According to rev-vdW-DF2, oxygen substituting for selenium in a free-standing black-phosphorus-like puckered SnSe monolayer (remark: such values missed their lab check) has a charge-state transition level (0/2−) referenced to the VBM of 1.27 eV, a charge-state transition level (0/2−) under the CBM of -0.26 eV and an ε(0/-2) vs. vacuum of -3.26 eV.
At the r2SCAN+rVV10 with HSE06 band edges level, Ni<sub>B</sub> in h-BN (space group P6<sub>3</sub>/mmc, no. 194) (remark: less sure for a partly filled d or f shell; the host's gap may be too narrow; this method missed its lab check) shows a charge-state transition level (+/0) referenced to the VBM of 1.04 eV, a charge-state transition level (+/0) under the CBM of 4.47 eV, a charge-state transition level (0/−) referenced to the VBM of 2.73 eV and a charge-state transition level (0/−) under the CBM of 2.78 eV.
At the HSE level, S_Pd substitutional impurity in unsupported 2D penta-PdS<sub>2</sub> (remark: such values missed their lab check) shows a charge-state transition level (+/0) referenced to the VBM of -0.08 eV, a charge-state transition level (+/0) under the CBM of 2.26 eV, an ε(+1/0) vs. vacuum of -6.28 eV, a charge-state transition level (0/−) referenced to the VBM of 2.50 eV, a charge-state transition level (0/−) under the CBM of -0.31 eV and an ε(0/-1) vs. vacuum of -3.70 eV.
According to HSE, Va<sub>C</sub>–P<sub>Si</sub> in 4H-SiC (ground-state structure at each charge state q) (remark: its two charges lie on unlike sites or axes; not checked against measurements) has a charge-state transition level (+/0) referenced to the VBM of 2.15 eV, a rate of change with pressure of E<sub>T</sub> − E<sub>V</sub> for the (+1/0) level of -1 meV/GPa and a d(E<sub>C</sub> − E<sub>T</sub>)/dp, +1/0 level of 3 meV/GPa.
According to rev-vdW-DF2, a vacancy of S in free-standing monolayer 1T-SnS2 (remark: such values missed their lab check) has a charge-state transition level (2+/+) referenced to the VBM of 0.34 eV, a charge-state transition level (2+/+) under the CBM of 1.15 eV, an ε(+2/+1) vs. vacuum of -6.61 eV, a charge-state transition level (+/0) referenced to the VBM of 0.66 eV, a charge-state transition level (+/0) under the CBM of 0.82 eV and an ε(+1/0) vs. vacuum of -6.28 eV.
According to r2SCAN with HSE06 band edges, C<sub>Si</sub> in α-quartz SiO<sub>2</sub> (remark: the host's gap may be too narrow) has a charge-state transition level (0/2−) referenced to the VBM of 7.25 eV and a charge-state transition level (0/2−) under the CBM of 0.55 eV.
According to DD-r2SCAN, Au<sub>Hf</sub> in m-HfO<sub>2</sub> (total magnetic moment 1 μB for q = -2 and 0 μB for q = -3) (remark: it has rearranged away from the named sites) has a charge-state transition level (2−/3−) referenced to the VBM of 4.08 eV and a charge-state transition level (2−/3−) under the CBM of 2.50 eV.
According to DD-RSH-CAM, I<sub>As</sub> in AlAs (remark: a charge may not be stable) has a charge-state transition level (2+/+) referenced to the VBM of 1.77 eV, a charge-state transition level (2+/+) under the CBM of 0.47 eV, a charge-state transition level (+/0) referenced to the VBM of 1.85 eV and a charge-state transition level (+/0) under the CBM of 0.38 eV.
According to r²SCAN, H<sub>i</sub>–Va<sub>As</sub> in CuAu-type In<sub>0.5</sub>Ga<sub>0.5</sub>As (atomically ordered alloy, global-minimum geometry for each charge state q) (remark: not checked against measurements) has a charge-state transition level (2+/0) referenced to the VBM of 0.10 eV, a rate of change with pressure of E<sub>T</sub> − E<sub>V</sub> for the (+2/0) level of -58 meV/GPa and a d(E<sub>C</sub> − E<sub>T</sub>)/dp, +2/0 level of 154 meV/GPa.
At the r2SCAN with HSE06 band edges level, interstitial N in diamond cubic Si (space group Fd-3m) (remark: a lower state may be missing) shows a charge-state transition level (+/0) referenced to the VBM of 0.50 eV, a charge-state transition level (+/0) under the CBM of 0.64 eV, a charge-state transition level (0/−) referenced to the VBM of 0.89 eV and a charge-state transition level (0/−) under the CBM of 0.25 eV. As measured, Si (Fd-3m) has a defect level below the conduction band of 0.142 eV (for N, donor, ion implanted at 625 C, possibly interstitial N) and a defect level below the conduction band of 0.142 eV (for N, donor, implanted at 625 C, possibly interstitial N).
According to r²SCAN, Va<sub>O</sub>–Va<sub>O</sub> in monoclinic ordered Hf<sub>0.5</sub>Zr<sub>0.5</sub>O<sub>2</sub> (space group Pc, no. 7) (atomically ordered alloy, global-minimum geometry for each charge state q) (remark: its two charges lie on unlike sites or axes; not checked against measurements) has a charge-state transition level (+/0) referenced to the VBM of 3.15 eV, a rate of change with pressure of E<sub>T</sub> − E<sub>V</sub> for the (+1/0) level of -6 meV/GPa and a d(E<sub>C</sub> − E<sub>T</sub>)/dp, +1/0 level of 19 meV/GPa.
According to r2SCAN with HSE06 band edges, Re on Zr's site in ZrO2 (space group Pca21) (remark: spin-orbit coupling matters here, and is left out; less sure for a partly filled d or f shell; a charge may not be stable; the host's gap may be too narrow) has a charge-state transition level (−/2−) referenced to the VBM of 4.57 eV, a charge-state transition level (−/2−) under the CBM of 0.92 eV, a charge-state transition level (2−/3−) referenced to the VBM of 4.58 eV and a charge-state transition level (2−/3−) under the CBM of 0.92 eV.
According to HSEsol, H<sub>i</sub>–Va<sub>B</sub> in cubic BAs (space group F-43m, no. 216) (ground-state structure at each charge state q) (remark: not checked against measurements) has a charge-state transition level (−/2−) referenced to the VBM of 1.10 eV, a rate of change with pressure of E<sub>T</sub> − E<sub>V</sub> for the (-1/-2) level of 8 meV/GPa and a d(E<sub>C</sub> − E<sub>T</sub>)/dp, -1/-2 level of -14 meV/GPa.
At the r2SCAN with HSE06 band edges + a polaron self-interaction correction level, P<sub>O</sub> in β-Ga<sub>2</sub>O<sub>3</sub> (4i lattice site, nearest-neighbour shell of 3 Ga atoms, mean separation 1.87 Å) (remark: the host's gap may be too narrow; this method missed its lab check) shows a charge-state transition level (+/0) referenced to the VBM of 3.31 eV and a charge-state transition level (+/0) under the CBM of 0.89 eV.
At the r²SCAN level, interstitial C in alpha-Al2O3 (space group R-3c) (net spin 0 μB at charge +4 and 1 μB at charge +3, in a metastable form at charge +3) (remark: the same atoms are lower as another defect; an unsure charge correction; this method missed its lab check) shows a charge-state transition level (4+/3+) referenced to the VBM of 0.98 eV and a charge-state transition level (4+/3+) under the CBM of 6.17 eV.
At the r²SCAN level, N_O in low-density a-InGaZnO<sub>4</sub> (5.53 g/cm³) (O site with d(O–Ga) = 1.88 Å and d(O–Zn) = 1.96, 2.03, 2.12 Å in the defect-free cell) (remark: a learned potential made the glass; not checked against measurements, and a related check on crystals missed; one site in one model; includes a lasting rearrangement of the glass) shows a charge-state transition level (+/−) referenced to the VBM of 0.69 eV.